Calculated properties

DFT (PBEsol) run on As1 Li1 Sn1 (R-3m), -3% biaxial strain in the (10-10) plane finished: E_strained − E_unstrained = 10.50 meV/atom, mean in-plane stress σ_∥ (positive = tensile) = -2.667 GPa
DFT (r2SCAN) run on ordered Ga0.6Al0.4P0.6Sb0.4 (Imm2), -3% biaxial strain in the (001) plane, other dimensions held finished: E_strained − E_unstrained = 23.54 meV/atom, mean in-plane stress σ_∥ (positive = tensile) = -5.721 GPa
GFN1-xTB (tight binding) run on Ag1 Ir7 (P4/mmm), -1.5% biaxial strain in the (110) plane finished: E_strained − E_unstrained = 6.711 meV/atom, mean in-plane stress σ_∥ (positive = tensile) = -4.951 GPa
DFT (PBEsol) run on Ag2HgGeS2Te2 (C2), -3% uniaxial strain along [010] finished: E_strained − E_unstrained = 1.729 meV/atom, uniaxial stress (tension positive) = -0.678 GPa
DFT (r2SCAN) run on ordered Hf0.75Ti0.25O2 (C2/m), -2.4% biaxial strain in the (001) plane, other dimensions held finished: E_strained − E_unstrained = 23.83 meV/atom, mean in-plane stress σ_∥ (positive = tensile) = -13.53 GPa
DFT (PBEsol) run on B5P3AsSb (R3m), +1.8% shear strain between [1-100] and [0001] finished: E_strained − E_unstrained = 1.545 meV/atom, shearing stress (τ) = 2.067 GPa
PET-OMat-S (machine-learned potential) run on Sc6Ga2N (Fm-3m), +0.5% biaxial strain in the (001) plane finished: E_strained − E_unstrained = 0.490 meV/atom, mean in-plane stress σ_∥ (positive = tensile) = 0.808 GPa
DFT (r2SCAN) run on ordered ZnS0.5Se0.5 (P3m1), +0.5% biaxial strain in the (0001) plane finished: E_strained − E_unstrained = 0.440 meV/atom, mean in-plane stress σ_∥ (positive = tensile) = 0.733 GPa
DFT (PBEsol) run on cubic diamond (carbon), -2.4% uniaxial strain along [111] finished: E_strained − E_unstrained = 13.31 meV/atom, uniaxial stress (tension positive) = -31.16 GPa
rev-vdW-DF2 run on 3R-MoSSe (R3m), -0.75% biaxial strain in the (0001) plane finished: E_strained − E_unstrained = 1.732 meV/atom, mean in-plane stress σ_∥ (positive = tensile) = -1.837 GPa
DFT (LDA) run on Cd1 Pb4 S1 Te4 (R-3m), +3% uniaxial strain along [1-100] finished: E_strained − E_unstrained = 4.283 meV/atom, uniaxial stress (tension positive) = 1.525 GPa
DFT (LDA) run on vanadium pentasulfide (V2S5) (P2_1/m), +1% biaxial strain in the (001) plane, other dimensions held finished: E_strained − E_unstrained = 1.940 meV/atom, mean in-plane stress σ_∥ (positive = tensile) = 1.627 GPa
SCAN+rVV10 run on ordered Mg0.5Hg0.5O (R-3m), -1% uniaxial strain along [1-100] finished: E_strained − E_unstrained = 0.644 meV/atom, uniaxial stress (tension positive) = -1.387 GPa
DFT (PBEsol) run on chalcopyrite ZnSiSb2, +1% biaxial strain in the (100) plane finished: E_strained − E_unstrained = 1.449 meV/atom, mean in-plane stress σ_∥ (positive = tensile) = 0.848 GPa
DFT (r2SCAN) run on rhombohedral double perovskite Ba2BiSbO6, -2% biaxial strain in the (0001) plane finished: E_strained − E_unstrained = 8.827 meV/atom, mean in-plane stress σ_∥ (positive = tensile) = -4.470 GPa
r2SCAN+D4 run on Al1 K1 O4 Si1 (I-4), +3.6% biaxial strain in the (110) plane finished: E_strained − E_unstrained = 13.20 meV/atom, mean in-plane stress σ_∥ (positive = tensile) = 3.753 GPa